Calculated properties

MgNiSiO4 (space group Imma) / r2SCAN+U / magnetization M: 0.00 μ_B/atom
Er$_4$OsBr$_4$ (space group C2/c, no. 15), (310) surface / r2SCAN / surface energy σ: 0.19 J/m^2
ScO (space group Pmmn, no. 59), (031) surface / PBEsol / workfunction: 3.31 eV
double perovskite Sr$_2$CoTeO$_6$, ion: O, by: vacancy, directions: 3 / a learned potential (on structures that it relaxed and DFT didn't) / O vacancy migration barrier for 3D diffusion (machine-learning potential): 1.60 eV